Simulation summary

crystal	space group	theory	enthalpy of formation [eV atom⁻¹]
K2LiInP2	Ibam	r2SCAN+rVV10	-0.65
TlCa2AcTe4	No. 10	r2SCAN+rVV10	-1.59